Simulation summary

When TiMo6 in R-3m is calculated with PET-OMat-S (machine-learned potential), the arithmetic mean of the Voigt and Reuss shear moduli is 89.88 GPa, the E_Hill is 238.5 GPa, the elastic constant C11 is 343.4 GPa, the elastic constant C12 is 165.8 GPa, the elastic constant C13 is 180.7 GPa and the elastic constant C33 is 326.6 GPa. When beta-HgS in F-43m (+3% biaxial strain parallel to (001), zero out-of-plane strain) is calculated with DFT-PBEsol, the lowest zone-center optical phonon frequency (negative if imaginary) is 139.4 1/cm. When Hf3MoSSe5Te2 in Pm is calculated with rVV10, the ΔE_f is -0.87 eV per atom. When Ni3Co in Pm-3m (on the lattice of Ni3Sn) is calculated with DFT-PBEsol (remark: without LO-TO splitting), the highest phonon wavenumber at q = 0 (without LO–TO splitting) is 174 1/cm.